Computed values

At the r2SCAN+rVV10 level, the etch step (*O)2SiF2 + FNO(g) → (*O)SiF3 + *ONO (FNO breaking the Si-O back bond) on a-SiO2 with F at an areal density of 4.1 × 10¹⁴ cm⁻² (at the Si that starts bonded to F at 1.56, F at 1.58, O at 1.60 and O at 1.61 Å, whose 1.61 Å bond breaks, 1.45 nm² cell) (remark: this method missed its lab check on barriers; a lower path may exist; one patch of a glass that a learned potential made; one site of one small amorphous model; the surface is metastable, as it has a lower form) shows a reaction barrier measured from the adsorbed initial state of 0.36 eV, a relative TS energy (separated reactants = 0) of 0.00 eV, a reverse barrier height of 0.18 eV and an effective barrier (largest energy rise from an earlier to a later state along the pathway) of 0.36 eV.
At the rev-vdW-DF2//r2SCAN+rVV10 level, the etch step (*Si)2(*SiCl)SnCl + Cl2(g) → (*Si)(*SiCl)SnCl2 + *SiCl (Cl2 breaking the Sn-Si back bond; Sn in place of the reacting Si atom) on chlorine-passivated Si(100)-2×1 surface with one chlorine atom on each dimer atom (1.18 nm² cell) (remark: r2SCAN+rVV10 missed its lab check on barriers; a higher saddle may lie on the way; a lower path may exist) shows a reaction barrier measured from the adsorbed initial state of 0.41 eV, a relative TS energy (separated reactants = 0) of 0.20 eV, a reverse barrier height of 1.74 eV and an effective barrier (largest energy rise from an earlier to a later state along the pathway) of 0.44 eV.
According to ωB97M-V//r2SCAN+rVV10, the reaction C3H9OSi* + H* → C3H10OSi at a full inhibitor layer of chlorotrimethylsilane (bound by SiMe3Cl + H* → SiC3H9* + HCl; 2.7 per nm²) on amorphous Al2O3 surface bearing 7.2 OH groups per nm² (1.11 nm² cell) (remark: r2SCAN+rVV10 missed its lab check on layers' densities and losses; one patch of a glass that a learned potential made; the slab has a lower form) has an activation energy of 0.58 eV, a reaction energy to the adsorbed products of 0.34 eV, a ΔE_rxn to the separated products of 1.46 eV and a product desorption energy of 1.12 eV.
According to HSE06-D3(BJ)//r2SCAN+rVV10 with a CCSD(T) cluster correction, the etch step (*N)2(*NH)Si(OH) + HF(g) → (*N)2SiF(OH)···*NH2 (HF adding across the Si-N back bond (to *NH), with a neighbouring group of the surface as the proton's relay) on β-Si3N4(0001) with surface group densities of 6.0 nm⁻² for OH and 6.0 nm⁻² for NH (1.50 nm² cell) (remark: r2SCAN+rVV10 missed its lab check on barriers; the surface is metastable, as it has a lower form) has a reaction barrier measured from the adsorbed initial state of 1.14 eV, a relative TS energy (separated reactants = 0) of 0.75 eV and a reverse barrier height of 0.23 eV.